Calculated properties

| compound | space group | case | method | remark | result |
|---|---|---|---|---|---|
| zinc-blende CdS | F$\bar{4}$3m, no. 216 | substitutional germanium on the sulfur site, Δμ$_i$ = 0 for all elements, relative to the elemental phases | rev-vdW-DF2 with HSE06 band edges | not checked against measurements | midgap formation energy 3.72 eV; thermodynamically stable charge state at E$_F$ = E$_{VBM}$ + E$_g$/2 0.00 e |
| gas-phase reaction ZnMe(NHtBu) → ZnMe + NHtBu | - | - | PBE0-D3(BJ) | not checked against measurements | bond strength as the dissociation enthalpy at T = 298 K 311.8 kJ/mol; ΔrS(298 K, 1 bar) 158 J/(mol K) |
| In-Ga-Zn oxide (amorphous, 3:1:2 metal atomic ratio) | - | Zn atom (neighbours O at 1.89, 1.98 and 2.01 Å; H at 1.72 Å; nearest metal Ga at 3.12 Å; 1.72 Å from the defect) at an O vacancy holding two H (charge 0; as two H on metals; the missing O was bonded to 1 In, 1 Ga and 2 Zn; nearest metals Zn at 1.9 Å, Ga at 1.9 Å, Zn at 2.2 Å, In at 2.8 Å and Ga at 3.4 Å) | r2SCAN meta-GGA | such values missed their lab check; a learned potential made the glass; the sign means little, as η is near 1 | ⁶⁷Zn NQCC (C_Q) 16.5 MHz; η (EFG) 0.97 |
| A-type La$_2$O$_3$ | - | substitutional tantalum on the lanthanum site | r2SCAN with HSE06 band edges | a charge may not be stable | zero-phonon line for hole capture in charge state +1 4.22 eV; Franck–Condon shift for hole capture at charge +1 1.37 eV; mean phonon energy of the q → q + 1 hole-capture transition with q = +1 52 meV; classical energy barrier for hole capture by multiphonon emission at charge +1 1.48 eV; free-to-bound emission linewidth at 300 K (hole capture in charge state +1) 0.72 eV |